DFT results

| compound | space group | case | method | result |
|---|---|---|---|---|
| orthorhombic Cu2CdSiTe2Se2 | Fmm2 | hole carriers | HSE06 with spin–orbit coupling | highest power factor over relaxation time (with a coefficient of at least 100 microvolt per K, 300 K) 4.9 ×10¹⁰ W/(m K² s) |
| tetragonal Sr2Sb (strontium antimonide) | I4/mmm | hole carriers | HSE06 with spin–orbit coupling | highest power factor over relaxation time (300 K) 4.2 ×10¹⁰ W/(m K² s); highest power factor over relaxation time (600 K) 2.9 ×10¹⁰ W/(m K² s); highest power factor over relaxation time (900 K) 2.9 ×10¹⁰ W/(m K² s) |
| Ca4Mg4Fe3H22 | P-43m | electrons | HSE06 with spin–orbit coupling | highest power factor over relaxation time (300 K) 12 ×10¹⁰ W/(m K² s); highest power factor over relaxation time (600 K) 38 ×10¹⁰ W/(m K² s); highest power factor over relaxation time (900 K) 63 ×10¹⁰ W/(m K² s) |
| orthorhombic barium trisulfide | P21212 | mobile electrons | r²SCAN with spin–orbit coupling | highest power factor over relaxation time (with a coefficient of at least 100 microvolt per K, 900 K) 27 ×10¹⁰ W/(m K² s) |
| cotunnite hafnia | Pnma | hole carriers | r²SCAN with spin–orbit coupling | highest power factor over relaxation time (300 K) 24 ×10¹⁰ W/(m K² s); highest power factor over relaxation time (600 K) 55 ×10¹⁰ W/(m K² s); highest power factor over relaxation time (900 K) 73 ×10¹⁰ W/(m K² s) |
| cubic YGaF6 (yttrium gallium fluoride) | Fm-3m | hole carriers | r²SCAN with spin–orbit coupling | highest power factor over relaxation time (300 K) 33 ×10¹⁰ W/(m K² s); highest power factor over relaxation time (600 K) 45 ×10¹⁰ W/(m K² s); highest power factor over relaxation time (900 K) 48 ×10¹⁰ W/(m K² s) |
| trigonal BaGaSnH (barium gallium tin hydride) | P3m1 | hole carriers | HSE06 with spin–orbit coupling | highest power factor over relaxation time (300 K) 3.1 ×10¹⁰ W/(m K² s); highest power factor over relaxation time (600 K) 11 ×10¹⁰ W/(m K² s); highest power factor over relaxation time (900 K) 27 ×10¹⁰ W/(m K² s) |
| monoclinic MgBe2Se3 (magnesium beryllium selenide) | Cc | mobile electrons | r²SCAN with spin–orbit coupling | highest power factor over relaxation time (with a coefficient of at least 100 microvolt per K, 300 K) 2.7 ×10¹⁰ W/(m K² s); highest power factor over relaxation time (with a coefficient of at least 100 microvolt per K, 600 K) 20 ×10¹⁰ W/(m K² s) |